Simulation summary

amorphous SiO<sub>2</sub> with a surface OH density of 4.1 nm⁻², reaction O-SiMe2Cl* + H2O → O-SiMe2(OH)* + HCl (co-reactant's ligand exchange; following O-H* + SiMe2Cl2 → O-SiMe2Cl* + HCl; the grafted Si is bonded to one O of the surface), lateral cell size 1.45 nm²; HSE06-D3(BJ)//r2SCAN+rVV10 with a CCSD(T) cluster correction (remark: r2SCAN+rVV10 missed its lab check on barriers; one patch of a glass that a learned potential made); E<sub>a</sub> (from the adsorbed state): 1.02 eV; ΔE<sub>TS</sub> (vs. separated reactants): 0.56 eV; E(TS) − E(adsorbed products): 0.98 eV